Within r²SCAN+rVV10, a shorted capacitor of tetragonal (P4mm) PbTiO3 (001) on SrO-ended SrRuO3(001) and under Pd(001) (17 cation planes thick, ending in TiO2, cubic perovskite SrRuO3 and fcc Pd strained to fit the film, abrupt single-domain model, polarized away from the top interface, at the interface that the polarization points away from) (remark: not checked against measurements) is found to have an areal density of contacts between oxygen in the film and palladium in the electrode of 13.3 per nm², a shortest O(film)–Pd(electrode) distance of 2.09 Å, an average O–Pd contact length (O in the film, Pd in the electrode) of 2.09 Å, an areal density of contacts between titanium in the film and palladium in the electrode of 26.6 per nm², a shortest Ti(film)–Pd(electrode) distance of 3.04 Å and an average Ti–Pd contact length (Ti in the film, Pd in the electrode) of 3.04 Å.